PtCu in Pm-3m by vdW-DF3-opt1 (remark: doubtful: it includes the strain energy of another functional's geometry) -> E − E(Pmmn) -10.57 meV/atom
Cu3Mo in Pm-3n by EAM (force field) (remark: doubtful) -> E − E(Pmmn) 124.7 meV/atom
Au2CuIn in Fm-3m by HISS (remark: doubtful: it includes the strain energy of another functional's geometry) -> E − E(Pmmn) 5.10 meV/atom
SnAg3 in Imm2 by SCAN (remark: doubtful: it includes the strain energy of another functional's geometry) -> E − E(Pmmn) 44.85 meV/atom
Ni3Mo in Pm-3n by GAM -> E − E(Pmmn) 75.08 meV/atom
Cu2InSn in Amm2 by HSE06 hybrid DFT (remark: doubtful: it includes the strain energy of another functional's geometry) -> E − E(Pmmn) 15.31 meV/atom
SnInAu2 in Pmmn, started as P21/m by DFT-LDA (remark: doubtful: it includes the strain energy of another functional's geometry) -> E − E(Pmmn) 0.010 meV/atom